[PBEsol] CeRuAsO (P4/nmm, No. 129), (100) slab, film thickness 8.1 Å: net magnetic moment μ = 0.12 Bohr magnetons per atom
[MS-PBEl] TiNb2Ge2 (P4/mbm, No. 127), neutral vacancy on the Nb sublattice (V_Nb), 30 atoms per supercell: DOS near EF (about ±0.4 eV) = 0.467 states/eV per atom
[r²SCAN+SOC] TiAu4 (C2/m, No. 12), substitutional In on the Au site (In_Au), 1 of 24 replaced (remark: doubtful: the average over energy may be far from the value at the Fermi level itself, and can even change the other way): DOS near EF (about ±0.4 eV) = 0.703 states/eV per atom
[r²SCAN+rVV10] CsNbP2O8 (C2/m, No. 12), substitutional Cl on the O site (Cl_O) (site 3 of 3), 1 of 24 replaced: cell spin magnetic moment = 1 μ_B, maximum site-projected spin moment = 0.499 μ_B
[PBEsol] Sr3InO (Pm-3m, No. 221) (remark: doubtful: the average over energy may be far from the value at the Fermi level itself, and can even change the other way): DOS near EF (about ±0.4 eV) = 0.689 states/eV per atom
[PBEsol] BaNiZnAs2 (I-4m2, No. 119), (100) slab, film thickness 8.2 Å: average distance from each atom to its closest neighbor = 2.556 angstrom, extent of the slab's atomic coordinates along the surface normal = 7.338 angstrom, shortest interatomic distance = 2.285 angstrom
[HSE06] Pd2In (Pnma), (001) surface, 12.4 Å film: DOS near EF (about ±0.2 eV) = 0.254 states/eV per atom
[MACE-MPA-0 (machine-learned potential)] VPd2Ag (P4/mmm), (110) surface, 3.9 Å film: surface energy γ = 1.48 J/m²
[PBEsol] V4Co5Sb5 (I-4, No. 82), neutral vacancy on the Co sublattice (v_Co) (7-fold site), 28 atoms per supercell: cell spin magnetic moment = 0.992 μ_B, maximum site-projected spin moment = 0.325 μ_B
[HSEsol] Ag3Zn4Al4 (P-1, No. 2), (100) slab, film thickness 4.7 Å (remark: doubtful: it includes the strain energy of another functional's geometry): surface energy γ = 1.06 J/m²
[PBEsol] Ti5Ru2C3 (R-3m), neutral Ru-on-Ti antisite (site 3 of 3), 40-atom cell: DOS near EF (about ±0.4 eV) = 0.535 states/eV per atom
[PBEsol] CaAgGe2 (Pnma, No. 62), (001) slab, film thickness 11.1 Å: WF = 3.97 eV